Simulation summary

r2SCAN+rVV10 run on Si(100) 2×1 with both atoms of every dimer bearing one I, etch step (*Si)2(*SiI)SiI + Cl(g) → (*Si)2SiICl + *SiI• (Cl• breaking the Si-Si dimer bond), 1.18 nm² cell (remark: not checked against measurements; includes the strain of a crowded layer; without the halogen atom's spin-orbit coupling) finished: adsorption energy of the reactant in the initial state, negative when bound = -0.95 eV
r2SCAN+rVV10 run on Ge(111) capped by a monolayer of H, one on each topmost Ge, etch step (*Ge)3GeBr + HF(g) → (*Ge)2GeBrF + *GeH (HF breaking the Ge-Ge back bond), 1.25 nm² cell (remark: not checked against measurements) finished: adsorption energy of the reactant in the initial state, negative when bound = -0.29 eV, reaction energy referenced to the separated reactants = 0.58 eV
r2SCAN+rVV10 run on MgF2(110), ligand transfer F* + SOCl2 → Cl* + SOFCl, which hands Cl to a top Mg atom (originally bonded to 5 F), 1.58 nm² cell (remark: not checked against measurements) finished: adsorption energy of the reactant in the initial state, negative when bound = -1.15 eV, ΔE_rxn (separated reactants → adsorbed products, before desorption) = -0.05 eV, ΔE (separated reactants → separated products, most stable surface structure found) = 0.80 eV
r2SCAN+rVV10 run on Cl-covered Ge(001)-2×1, reaction AsH3(g) + Cl* → AsH2* + HCl(g) (exchange with a surface group; the two bonds swap partners) at a surface Sn atom next to Ge, 2.56 nm² cell (remark: not checked against measurements) finished: ΔE_ads before reaction (negative if bound) = -0.21 eV, reaction energy ΔE, separated reactants → separated products = -0.08 eV, ΔE_rxn from the separated reactants to the adsorbed products, prior to desorption = -0.18 eV, energy required to desorb the gaseous product = 0.11 eV
RPBE//r2SCAN+rVV10 run on (0001) face of β-Si₃N₄ bearing 6.0 NH₂ and 6.0 NH per 100 Å², reaction N-TaCl4* + N2H4 → N-TaCl3(NHNH2)* + HCl (co-reactant's ligand exchange; following N-H* + TaCl5 → N-TaCl4* + HCl; the grafted Ta is bonded to one N of the surface; one surface proton has also moved), 1.50 nm² cell (remark: not checked against measurements) finished: pre-reaction adsorption energy (negative = energetically favorable) = -0.37 eV, ΔE_rxn (separated reactants → separated products, best site found) = 0.64 eV
RPBE//r2SCAN+rVV10 run on InAs (001) (beta2(2x4) reconstruction, otherwise clean), reaction PH3(g) + CH3* → PH2* + CH4(g) (exchange with a surface group; the molecule's H atom bonds to the surface group's C atom, and the rest of the molecule stays on the surface) at a surface In atom at the trench's edge, a neighbouring As bears H, 2.96 nm² cell (remark: not checked against measurements) finished: ΔE_ads before reaction (negative if bound) = -0.08 eV, reaction energy ΔE, separated reactants → separated products = -0.41 eV, reaction energy ΔE, separated reactants → separated products, at the most favorable site found = -0.82 eV, ΔE_rxn from the separated reactants to the adsorbed products, prior to desorption = -0.28 eV, energy required to desorb the gaseous product = -0.13 eV
rev-vdW-DF2//r2SCAN+rVV10 run on α-cristobalite SiO2(101) with 4.9 single silanols per nm², etch step (*O)SiF3 + FNO(g) → *ONO + SiF4(g) (FNO breaking the last Si-O back bond; once the site has reacted with 2 HF), 1.63 nm² cell (remark: not checked against measurements) finished: energy of adsorption before reaction (negative = favourable) = -0.50 eV, overall reaction energy (isolated reactants to isolated products) = -0.09 eV, ΔE (separated reactants → adsorbed products) = -0.22 eV, E_des of the gaseous product = 0.12 eV
r2SCAN+rVV10 run on α-AlF₃(011̄2) at the pentacoordinated surface site, ligand transfer F* + SiHCl(CH3)2 → H* + SiFCl(CH3)2, which hands H to a top Al atom (originally bonded to 5 F), 1.92 nm² cell (remark: not checked against measurements) finished: adsorption energy of the reactant in the initial state, negative when bound = -1.08 eV, overall reaction energy, separated reactants to separated products = 0.92 eV, ΔE_rxn (separated reactants → adsorbed products, before desorption) = 0.91 eV
HSE06-D3(BJ)//r2SCAN+rVV10 run on hydroxyl-covered (0001) face of hexagonal La₂O₃ with an areal density of 10.0 OH nm⁻², reaction O-H* + WF6 → O-WF5* + HF (first ligand exchange), 1.20 nm² cell (remark: not checked against measurements; a more strongly bound state lies off this path; other bonds change too) finished: ΔE_ads before reaction (negative if bound) = -3.38 eV
HSE06-D3(BJ)//r2SCAN+rVV10 run on β-ZrF₄(100) + 1 ZrF₄ unit, ligand transfer F* + HI → I* + HF, which hands I to the added Zr atom (originally bonded to 6 F), 1.54 nm² cell (remark: not checked against measurements) finished: adsorption energy of the reactant in the initial state, negative when bound = -0.39 eV, overall reaction energy, separated reactants to separated products = 0.27 eV, ΔE_rxn (separated reactants → adsorbed products, before desorption) = -0.22 eV, E_des(product) = 0.50 eV
HSE06-D3(BJ)//r2SCAN+rVV10 run on hydroxylated α-Al₂O₃(0001), with 15.3 bridging OH per nm², reaction O-H* + Zr(MeCp)2Me(OMe) → O-Zr(MeCp)2(OMe)* + CH4 (first ligand exchange), 1.37 nm² cell (remark: not checked against measurements) finished: pre-reaction adsorption energy (negative = energetically favorable) = -1.13 eV, overall reaction energy ΔE (isolated reactants → isolated products) = -2.01 eV, energy of the adsorbed products relative to the separated reactants, prior to desorption = -2.28 eV, ΔE_des (gaseous product) = 0.27 eV
ωB97M-V//r2SCAN+rVV10 with a CCSD(T) cluster correction run on Si₀.₅Ge₀.₅(100) with Si–OH and Ge–H on each Si–Ge dimer, placed on alternate sides of the dimer row, reaction O-H* + AlMe3 → O-AlMe2* + CH4 (first ligand exchange), 1.22 nm² cell (remark: not checked against measurements; one random arrangement of the alloy) finished: ΔE_ads before reaction (negative if bound) = -1.45 eV, reaction energy ΔE, separated reactants → separated products = -2.21 eV, ΔE_rxn from the separated reactants to the adsorbed products, prior to desorption = -2.35 eV, energy required to desorb the gaseous product = 0.15 eV
rev-vdW-DF2//r2SCAN+rVV10 run on hydroxyl-terminated β-Ga₂O₃(010), 5.8 terminal OH and 5.8 bridging OH per nm², reaction OH* + NH3 → NH2* + H2O (surface group's replacement), 1.37 nm² cell (remark: not checked against measurements) finished: ΔE_ads before reaction (negative if bound) = -1.03 eV, reaction energy ΔE, separated reactants → separated products = 0.24 eV, ΔE_rxn from the separated reactants to the adsorbed products, prior to desorption = -0.28 eV, energy required to desorb the gaseous product = 0.52 eV
HSE06-D3(BJ)//r2SCAN+rVV10 run on fully H-terminated diamond(111) (1 ML, one H per top-layer C), etch step (*C)3CH + HCl(g) → (*C)2CHCl + *CH (HCl breaking the C-C back bond), 0.88 nm² cell (remark: not checked against measurements) finished: energy of adsorption before reaction (negative = favourable) = -0.16 eV
r2SCAN+rVV10 run on clean InN(0001)-(2×2) with In adatoms, reaction NH2N(CH3)2(g) → NH2* + N(CH3)2* (dissociative adsorption; NH2 goes to the In rest atom and N(CH3)2 to the In adatom) at an adatom and the nearest rest atom (bare In and bare In), 1.30 nm² cell (remark: not checked against measurements; its electronic state is in doubt; the surface has already gained unpaired spins) finished: ΔE_ads before reaction (negative if bound) = -1.58 eV
r2SCAN+rVV10 run on clean AlN(101̄0), reaction MeOH → OMe* + H* (dissociative adsorption), 0.93 nm² cell (remark: not checked against measurements) finished: ΔE_ads before reaction (negative if bound) = -1.63 eV, energy of reaction, from isolated reactants to product = -3.12 eV
RPBE//r2SCAN+rVV10 run on fluorinated wurtzite ZnO(101̄0) with 11.9 F per nm², etch step *ZnF2 + HCl(g) → *ZnF2-Cl + H (on 1 O), where Cl is shared with Zn (HCl splitting its H-Cl bond), 1.34 nm² cell (remark: not checked against measurements; the surface is metastable, as it has a lower form) finished: energy of adsorption before reaction (negative = favourable) = 0.22 eV, ΔE_rxn from isolated reactants to product = -0.47 eV
RPBE//r2SCAN+rVV10 run on clean GaN:Mg (101̄0) (one Mg on the closest like outermost-layer site not bonded to the site of interest), reaction NH3(g) → NH2* + H* (dissociative adsorption; NH2 goes to the Ga atom and H to the N atom) at two bonded surface atoms (bare Ga and bare N), 1.32 nm² cell (remark: not checked against measurements; the adsorbed state is at another site) finished: ΔE_ads before reaction (negative if bound) = -0.99 eV
RPBE//r2SCAN+rVV10 run on bare In₀.₂₅Ga₀.₇₅N(101̄0), reaction Ga(CH3)3(g) → Ga(CH3)2* + CH3* (dissociative adsorption; Ga(CH3)2 goes to the N atom and CH3 to the Ga atom) at two bonded surface atoms (bare Ga and bare N), 1.39 nm² cell (remark: not checked against measurements; one random arrangement of the alloy) finished: ΔE_ads before reaction (negative if bound) = -0.40 eV, energy of reaction, from isolated reactants to product = -1.26 eV
r2SCAN+rVV10 run on hydroxylated monoclinic-phase HfO₂(001) at 7.6 bridging OH per nm², reaction O-H* + Zr(NMe2)4 → O-Zr(NMe2)3* + HNMe2 (first ligand exchange), 1.06 nm² cell (remark: not checked against measurements; crowded by its periodic images) finished: pre-reaction adsorption energy (negative = energetically favorable) = -2.52 eV
RPBE//r2SCAN+rVV10 run on hydroxylated rutile SnO2(110), with 4.7 terminal OH and 4.7 bridging OH per nm², reaction O-H* + SnEt4 → O-SnEt3* + C2H6 (first ligand exchange), 1.29 nm² cell (remark: not checked against measurements; sensitive to the slab's thickness) finished: ΔE_ads before reaction (negative if bound) = 0.53 eV, reaction energy ΔE, separated reactants → separated products, at the most favorable site found = -0.12 eV
HSE06-D3(BJ)//r2SCAN+rVV10 run on adsorbate-free zinc-blende ZnS(110) surface, etch step CCl4(g) → CCl3 (near the surface, with no covalent bond to it) + Cl (on 1 Zn), where the CCl3 is held as a cation (CCl4 breaking its C-Cl bond), 1.22 nm² cell (remark: not checked against measurements) finished: adsorption energy of the reactant in the initial state, negative when bound = -0.58 eV, reaction energy referenced to the separated reactants = 0.61 eV
RPBE//r2SCAN+rVV10 run on amorphous AlOF model, ligand transfer F* + In(CH3)3 → CH3* + InF(CH3)2, which hands CH3 to a top Al atom (originally bonded to 4 F and 2 O), 1.39 nm² cell (remark: not checked against measurements; one site of one small amorphous model; the starting site has a lower form) finished: adsorption energy of the reactant in the initial state, negative when bound = -0.36 eV, overall reaction energy, separated reactants to separated products = 1.18 eV, ΔE_rxn (separated reactants → adsorbed products, before desorption) = 1.00 eV, E_des(product) = 0.18 eV
HSE06-D3(BJ)//r2SCAN+rVV10 run on bare GaN(101̄0), reaction C3H8(g) → CH(CH3)2* + H* (dissociative adsorption; CH(CH3)2 goes to the Ga atom and H to the N atom) at two top atoms that face each other across a trough (bare Ga and bare N), 1.32 nm² cell (remark: not checked against measurements) finished: ΔE_ads before reaction (negative if bound) = -0.54 eV, energy of reaction, from isolated reactants to product = -1.19 eV
ωB97M-V//r2SCAN+rVV10 run on (100) facet of LiF, ligand transfer F* + AlCl2(CH3) → Cl* + AlFCl(CH3), which hands Cl to a top Li atom (originally bonded to 5 F), 1.18 nm² cell (remark: not checked against measurements) finished: adsorption energy of the reactant in the initial state, negative when bound = -1.61 eV, overall reaction energy, separated reactants to separated products = 0.02 eV, ΔE_rxn (separated reactants → adsorbed products, before desorption) = -1.59 eV, E_des(product) = 1.61 eV
ωB97M-V//r2SCAN+rVV10 run on (011̄2) facet of InF₃, ligand transfer F* + AlH(CH3)2 → H* + AlF(CH3)2, which hands H to a top In atom (originally bonded to 6 F), 1.17 nm² cell (remark: not checked against measurements) finished: adsorption energy of the reactant in the initial state, negative when bound = -2.37 eV, overall reaction energy, separated reactants to separated products = -0.63 eV, ΔE_rxn (separated reactants → adsorbed products, before desorption) = -2.55 eV, E_des(product) = 1.92 eV
rev-vdW-DF2//r2SCAN+rVV10 run on Cu(110) surface, no adsorbates or surface termination groups, reaction NH3 → NH2* + H* (dissociative adsorption), 1.08 nm² cell (remark: not checked against measurements) finished: ΔE_ads before reaction (negative if bound) = -0.86 eV, energy of reaction, from isolated reactants to product = -0.44 eV, product energy referenced to the separated reactants, at the energetically preferred site found = -0.66 eV
RPBE//r2SCAN+rVV10 run on clean MgO(100), reaction AlMe3 → AlMe2* + Me* (dissociative adsorption), 1.41 nm² cell (remark: not checked against measurements) finished: ΔE_ads before reaction (negative if bound) = -0.65 eV, energy of reaction, from isolated reactants to product = 1.20 eV
HSE06-D3(BJ)//r2SCAN+rVV10 run on 4H-SiC (0001) surface with the remaining sites H-covered, reaction H(g) + SiH3* → SiH2* + H2(g) (abstraction by a radical) at a surface Si atom, a neighbouring Si bears H, 0.98 nm² cell (remark: not checked against measurements) finished: ΔE_ads before reaction (negative if bound) = -0.01 eV, reaction energy ΔE, separated reactants → separated products = -0.82 eV, ΔE_rxn from the separated reactants to the adsorbed products, prior to desorption = -0.88 eV, energy required to desorb the gaseous product = 0.06 eV
rev-vdW-DF2//r2SCAN+rVV10 run on ScF₃(100) slab at its fivefold-coordinated site, ligand transfer F* + Si(CH3)3(NMe2) → NMe2* + SiF(CH3)3, which hands NMe2 to a top Sc atom (originally bonded to 5 F), 1.62 nm² cell (remark: not checked against measurements) finished: adsorption energy of the reactant in the initial state, negative when bound = -1.40 eV, ΔE_rxn (separated reactants → adsorbed products, before desorption) = -0.29 eV, ΔE (separated reactants → separated products, most stable surface structure found) = 0.14 eV
rev-vdW-DF2//r2SCAN+rVV10 run on clean GaAs(110), strained by −1.5% in its plane, reaction AsH3(g) → AsH2* + H* (dissociative adsorption; AsH2 goes to the Ga atom and H to the As atom) at two bonded surface atoms (bare Ga and bare As), 1.31 nm² cell (remark: not checked against measurements) finished: ΔE_ads before reaction (negative if bound) = -0.50 eV, energy of reaction, from isolated reactants to product = -0.07 eV, product energy referenced to the separated reactants, at the energetically preferred site found = -0.58 eV
HSE06-D3(BJ)//r2SCAN+rVV10 run on bare bixbyite Sc2O3(111), ligand transfer O* + SF4 → O-SF3* + F*, which hands F to a top Sc atom (originally bonded to 5 O), 1.67 nm² cell (remark: not checked against measurements) finished: adsorption energy of the reactant in the initial state, negative when bound = -0.99 eV